DFT results

barium iridium chloride BaIrCl₆ (space group C2/c) by r²SCAN+rVV10 => magnetic moment 0.00 Bohr magnetons per atom
CaPdAu₂Ga₄ intermetallic (space group R3̄m) by r2SCAN meta-GGA => calculated E_gap 0.00 eV
CaMg₆Ag₄ intermetallic (space group P6̄m2) by r2SCAN meta-GGA => real part ε1 of the complex permittivity for 633 nm light -17, Im(ε) at 633 nm 6.6
Sr₈AuGa₂ intermetallic (space group Cm) by r2SCAN meta-GGA => enthalpy of formation -0.26 eV/atom